Computed values

* α-cristobalite SiO2(101) at a hydroxyl coverage of 4.9 nm⁻² (one OH per silanol Si), reaction La-O-H* + SiH3(NiPr2) → La-O-SiH3* + HNiPr2 (next cycle's ligand exchange; following O-H* + LaCp3 → O-La(C5H5)2* + CpH and then O-La(C5H5)2* + H2O → O-La(C5H5)(OH)* + CpH and then O-La(C5H5)(OH)* + H2O → O-La(OH)2* + CpH; the grafted La is bonded to two O and two OH of the surface), slab area 1.63 nm² per cell: r²SCAN+rVV10 (remark: the reference surface relaxed to a lower form; the starting fragment isn't quite the equation's) zero-point correction to the adsorption energy before reaction -0.01 eV, zero-point correction to the reaction energy (from the separated reactants to the separated products) 0.01 eV